DFT results

a mean-field microkinetic model on r²SCAN+rVV10//rev-vdW-DF2 (worse than guessing on published processes) predicts that molybdenum thermal ALD on the Mo(321) surface by alternating MoF6 and H2O pulses (doses: 10 Pa for 2 s then 100 Pa for 10 s, with 5 s purges) (remark: this model missed its lab check; every site acts as a step edge in the model; saturation is unsure, as dense layers rebuild the surface; no growth of Mo, with solid MoF3 favoured; that may be false, as this functional puts deposition too far uphill; not yet steady) has a net growth per cycle (GPC) of Mo at 100 °C of 0.00 atoms/nm².